Calculated properties

An ultrathin sheet of BiSbI6 was studied in PET-OMat-S+D3(BJ) (machine-learned potential) (remark: doubtful: the cell and its end members may not have kept one structure), where its alloy formation energy referenced to the corresponding BiI3 and SbI3 sheets equals 0.516 meV per atom.